HgMg2S4Zn (I-42m), neutral missing zinc atom, at the Zn-rich extreme
functional: r2SCAN
ΔEf: 4.24 eV

Fe3Ni4 (I4/mmm), neutral missing nickel atom, at the Ni-rich extreme
functional: r2SCAN
ΔEf: 1.77 eV

FeGeSi30 (P1), neutral missing iron atom, at the Fe-rich extreme
functional: r2SCAN
ΔEf: 1.42 eV

Mn2NbS6 (C2/m), neutral missing niobium atom, at the Nb-rich extreme
functional: r2SCAN
ΔEf: 5.22 eV

Se3TeY4 (P63/mmc), neutral missing tellurium atom, at the Te-rich extreme
functional: r2SCAN+rVV10
ΔEf: 4.35 eV

Ba2CuPd (Pmmn), neutral missing copper atom, at the Cu-rich extreme
functional: r2SCAN
ΔEf: 0.07 eV

O6Pd3Sr (Cmmm), neutral missing oxygen atom, at the O-rich extreme
functional: r2SCAN
ΔEf: 2.33 eV

N2Sn2Th3 (C2/m), neutral missing nitrogen atom, at the N-rich extreme
functional: r2SCAN
ΔEf: 4.09 eV

CePtSi (I41md), neutral missing platinum atom, at the Pt-rich extreme
functional: r2SCAN
ΔEf: 3.03 eV

barium zinc niobium oxide (Cmmm), neutral missing oxygen atom, at the O-rich extreme
functional: r2SCAN
ΔEf: 4.91 eV

Ga4Nb5 (P63/mcm), neutral missing niobium atom, at the Nb-rich extreme
functional: r2SCAN
ΔEf: 1.84 eV

trirutile ferrous tantalate, neutral missing oxygen atom, at the O-rich extreme
functional: r2SCAN
ΔEf: 6.32 eV

BiO4Sc (P2/c), neutral missing scandium atom, at the Sc-rich extreme
functional: r2SCAN
ΔEf: 14.35 eV

Ni12Pt2Si7 (P-6), neutral missing platinum atom, at the Pt-rich extreme
functional: r2SCAN
ΔEf: 0.74 eV

Mg2Mo3O8 (P63mc), neutral Mo vacancy, Mo-rich
functional: r2SCAN
ΔEf: 4.13 eV

Hf4N6U (Cmcm), neutral missing nitrogen atom, at the N-rich extreme
functional: r2SCAN
ΔEf: 3.71 eV

BN3Ti6 (P21/m), neutral missing nitrogen atom, at the N-rich extreme
functional: r2SCAN
ΔEf: 4.15 eV

Sn3WO6 (C2/c), neutral O vacancy, O-rich
functional: HSE06
ΔEf: 4.00 eV

HfNZr3 (Pmn21), neutral missing nitrogen atom, at the N-rich extreme
functional: r2SCAN
ΔEf: 4.32 eV

Li3FeCr2O6 (C2/m), neutral O vacancy, O-rich
functional: r2SCAN+U
ΔEf: 4.58 eV

Ba4Ag4Si2Te9 (Pbam), neutral Ag vacancy, Ag-rich
functional: r2SCAN
ΔEf: 0.03 eV

MgHfO3 (R3c), neutral O vacancy, O-rich
functional: r2SCAN
ΔEf: 7.25 eV

α-MnS (Fm-3m), neutral Mn vacancy, Mn-rich
functional: r2SCAN+rVV10
ΔEf: 2.41 eV

FH3KO4P (P21/c), neutral missing oxygen atom, at the O-rich extreme
functional: r2SCAN
ΔEf: 3.55 eV